Crystal & Space group & System & Theory & Remark & Surface energy σ [J m-2] \\
\hline
CoFe & P21/m & (010) surface, 10.0 Å film & PET-OMat-S (machine-learned potential) & - & 2.34 \\
La2NiS4 & I4/mmm & (100) surface, 9.4 Å film & MACE-MPA-0 (machine-learned potential) & - & 0.34 \\
LaY3O6 & P3m1 & (11-20) surface, 5.6 Å film & SevenNet-0 (machine-learned potential) & - & 1.20 \\
Fe2CoNi & P4/mmm & (110) surface, 6.1 Å film & r²SCAN & doubtful: it includes the strain energy of another functional's geometry & 2.10 \\
Sn3C2Ge & P3m1 & (11-20) surface, 3.8 Å film & PET-OMAD-S (machine-learned potential) & - & 0.81 \\
trigonal WTaC & P3m1 & (11$\bar{2}$0) surface, 7.7 Å thin film & PET-OMAD-S (machine-learned potential) & - & 3.60 \\
tetragonal ZnBeSe$_2$ & I$\bar{4}$2d & (110) surface, 9.7 Å thin film & SCAN & doubtful: it includes the strain energy of another functional's geometry & 0.50 \\
monoclinic Al$_5$Cu$_4$Ag & Cm & (010) surface, 4.1 Å thin film & GGA-PBEsol & - & 1.34 \\
orthorhombic InI (indium(I) iodide) & Cmcm & (010) surface, 6.2 Å thin film & SCAN & doubtful: it includes the strain energy of another functional's geometry & 0.10 \\
YSc2AlN4 & C2/m & (010) surface, 6.4 Å film & PET-OMAD-S (machine-learned potential) & - & 2.16 \\
orthorhombic Ta$_2$CSe & Imm2 & (010) surface, 8.1 Å thin film & PET-OMat-S (machine-learned potential) & - & 1.72 \\
rhombohedral Si$_2$CGe & R3m & (11$\bar{2}$0) surface, 5.1 Å thin film & GGA-PBEsol & - & 0.82 \\
monoclinic BaPI & Cc & (010) surface, 10.2 Å thin film & PET-OMAD-S (machine-learned potential) & doubtful: the cells may differ in a second way, such as a distortion that only some of them made, so their differences needn't come from the stated change & -0.44 \\
rhombohedral Ca$_3$SrO$_4$ & R$\bar{3}$m & (11$\bar{2}$0) surface, 5.2 Å thin film & rigid-ion Morse (force field) & - & 1.33 \\
PtPdSi2 & Pmn21 & (100) surface, 5.4 Å film & r²SCAN & doubtful: it includes the strain energy of another functional's geometry & 1.48 \\
rhombohedral IrPd & R$\bar{3}$m & (10$\bar{1}$1) surface, 7.1 Å thin film & RPBE & doubtful: it includes the strain energy of another functional's geometry & 1.93 \\